First-principles data

[r2SCAN+rVV10 with HSE06 band edges] I4/mcm TlSe(110) with a Pm-3m CsCl(110) overlayer: valence band discontinuity ΔE_v (positive if higher in CsCl) = -2.93 eV, conduction band discontinuity ΔE_c (positive if higher in CsCl) = 3.14 eV
[r2SCAN+rVV10] Pm-3m NdCd(100) on P63/mmc Pt2Si3(10-10): ideal work of separation = 3.08 J m-2, shortest film–substrate distance = 2.83 Å, Φ(NdCd) − Φ(Pt2Si3) = -2.13 eV
[r2SCAN+rVV10] Cmcm TiSi2(010)/Im-3m Mo(100) stack: ideal work of separation = 4.73 J m-2, shortest film–substrate distance = 2.43 Å, Φ(TiSi2) − Φ(Mo) = 0.333 eV
[r2SCAN+rVV10 with HSE06 band edges] P2_1/c SrNb2O6(010) with a P4/nmm CaHBr(001) overlayer: valence band discontinuity ΔE_v (positive if higher in CaHBr) = 0.391 eV, conduction band discontinuity ΔE_c (positive if higher in CaHBr) = 1.04 eV
[r2SCAN+rVV10 with HSE06 band edges] P-3m1 TiTe2(0001)/P-4m2 Ga2AsP(100) [zincblende (110)] contact (remark: this method failed a lab check: a barrier's change between two metals on one substrate): φ_Bn = 1.43 eV, φ_Bp = 0.331 eV
[r2SCAN+rVV10] Fm-3m Ag(110)/R-3c Ni3C(01-12) stack: ideal work of separation = 2.84 J m-2, shortest film–substrate distance = 2.48 Å, Φ(Ag) − Φ(Ni3C) = -0.320 eV
[r2SCAN+rVV10] P-6m2 TaN(10-10)/P2_1/c HfO2(11-1) stack (remark: this method failed a lab check: work of separation): ideal work of separation = 1.24 J m-2
[r2SCAN+rVV10] I4/mcm Mo5Si3(110)/Fm-3m Ar(100) stack (remark: this method failed a lab check: work of separation): ideal work of separation = 0.190 J m-2
[r2SCAN+rVV10] I-42d CuInS2(101) on P-3m1 CaMg2As2(10-11): ideal work of separation = 0.617 J m-2, shortest film–substrate distance = 2.28 Å, interfacial dipole energy = 1.05 eV
[r2SCAN+rVV10] Pm-3m Sr3SnO(110)/Fm-3m CsF(110) stack: shortest film–substrate distance = 2.36 Å, interfacial dipole energy = 1.71 eV
[r2SCAN+rVV10] P6_3/mmc La(0001)/P2/c YTaO4(001) stack (remark: this method failed a lab check: work of separation): ideal work of separation = 1.45 J m-2
[r2SCAN+rVV10 with HSE06 band edges] Pm-3m BaZrO3(100) with a P-3m1 SrZn2P2(0001) overlayer: valence band discontinuity ΔE_v (positive if higher in SrZn2P2) = 2.68 eV, conduction band discontinuity ΔE_c (positive if higher in SrZn2P2) = -0.557 eV
[r2SCAN+rVV10 with HSE06 band edges] R-3m NaYS2(10-14) on P21/c TaON(111): valence band discontinuity ΔE_v (positive if higher in NaYS2) = 0.916 eV, conduction band discontinuity ΔE_c (positive if higher in NaYS2) = 1.02 eV
[DFT (r2SCAN)] a-Al2O3–Sr3Hf interface (remark: a learned potential made the glass): vacuum work function of the electrode cleaved from the insulator = 2.60 eV
[HSE06 with spin–orbit coupling] Si0.09375Ge0.90625/Hg0.3125Zn0.6875S on a (110) Ge substrate (remark: this method failed a lab check: barrier for electrons): conduction band discontinuity ΔE_c (positive if higher in Hg0.3125Zn0.6875S) = -0.434 eV
[r2SCAN+rVV10 with HSE06 band edges] Fm-3m Al(111)/Pnna SnWO4(010) contact (remark: this method failed a lab check: a barrier's change between two metals on one substrate): φ_Bn = 0.229 eV, φ_Bp = 1.55 eV